Within optB88-vdW, tetragonal La2FeIr4Pb3 in No. 115 is found to have a magnetic moment of 0.29 μB per atom.
Within r²SCAN, tetragonal PrNiSi in No. 129 (remark: 4f moments left out) is found to have a magnetic moment of 0.00 μB per atom.
cubic TiTa4Mo in No. 216 was studied in HSE (remark: without LO-TO splitting), where its highest zone-center phonon equals 284 cm⁻¹.
rhombohedral NbRuNiSi3 in No. 160 was studied in GGA-PBEsol, where its volume equals 14.9 Å³ per atom.